DFT results

Task: estimate the r²SCAN ΔSCF on r²SCAN+rVV10 geometries result for a surface Hf atom (bonded to 6 O, and to N of the adsorbate; 0.8 Å below the adsorbate-free surface's top heavy atom; one of 2 alike) beside intact adsorbed HfCp(NMe2)3 on pristine monoclinic HfO2(-111) (θ = 0.76 nm⁻²) (remark: its lab check passed, but had no case like this; its calibration, in a metal, may not carry over; less sure for a transition metal in a compound).
Answer: Hf 4f7/2 binding energy (referenced to the vacuum level of the adsorbate-free surface, calibrated to one measured line) 21.33 eV